Computed values

With EAM (force field), we obtain for Fe12Pd3Pt (space group Im-3m) a modulus of rigidity (Hill average) of 45.04 GPa, a VRH-averaged elastic modulus E of 122.3 GPa, a maximum phonon frequency at Γ (simulation cell) of 251.9 cm⁻¹, a mixing energy relative to Fe3Pt and Fe3Pd in the Pm-3m structure of 7.891 meV/atom and a Poisson's ratio (Voigt–Reuss–Hill average) of 0.358.
With GAM, we obtain for a substitutional phosphorus impurity at the sulfur site (P_S) (next to 3 Cd and 1 Hg) in cadmium mercury zinc sulfide (Cd3Hg2Zn2S7) (space group R3m, #160) (3.57% P doping) (remark: doubtful: the moment doesn't fit the electron count, so bands are partly filled on this k-mesh) a net spin magnetic moment per cell of 0.557 Bohr magnetons and a maximum local spin moment of 0.133 Bohr magnetons.
Calculations on a (101)-oriented surface of intermetallic AuAgIn4 (space group P4/mmm, #123) (t_film = 11.3 Å) with r2SCAN meta-GGA yield a density of electronic states g(E) within roughly 0.2 eV on either side of the Fermi level of 0.456 states/eV per atom.
Calculations on a (100)-oriented surface of rhodium(III) oxide (space group Pbcn, #60) (t_film = 7.2 Å) with rev-vdW-DF2 yield an electron affinity (EA) of 4.50 eV.
Calculations on Sc3Te2S2 (space group C2/m, #12) with DFT (PBEsol) yield a min. optical phonon freq. at Γ (imag. as negative) of 71.96 cm⁻¹.
With HLE16, we obtain for a 2D slab of AlPSiS (space group P3m1, #156) (1-layer) (remark: doubtful) an electron affinity (EA) of 5.08 eV.
Calculations on a neutral sodium vacancy defect (Vac_Na) in tetragonal sodium alanate (calculated in a cell of 60 atoms) with DFT-LDA yield a calculated widest gap in the density of states around EF of 4.206 eV and a calculated energy gap between occupied and unoccupied states of 0.000 eV.
With DFT (PBEsol), we obtain for a neutral hafnium vacancy defect (Vac_Hf) in intermetallic HfCo3Al2 (space group P-3m1, #164) (36-atom cell, chemical potentials of the pure elements) an E_form of 3.50 eV.